regular Si–O bond in the interfacial region of SiO2 on Si(001), 0.7 Å into the amorphous SiO2 from interface 1, total charge 0, reaction: among the atoms of Si-O + HCl, a step that breaks Cl-H and forms Si-Cl and O-H
functional: RPBE
remark: one path at one site in one model; not checked against measurements
initial-state energy on the reaction path, measured from the bare neutral site and isolated HCl: 0.36 eV
energy of the final state with respect to the neutral site plus free HCl: 1.95 eV

regular Si-N bond near the nitrided SiO2/4H-SiC interface on the polar faces, 0.3 Å into the amorphous SiO2 from interface 1, the Si face, (0001), of 4H-SiC against nitrided SiO2, total charge 0, reaction: among the atoms of Si-N + HCl, a step that breaks Si-C and Cl-H and forms Si-Cl, Si-C and N-H
functional: HISS
remark: one path at one site in one model; the reactants have a lower arrangement; not checked against measurements
initial-state energy on the reaction path, measured from the bare neutral site and isolated HCl: 1.89 eV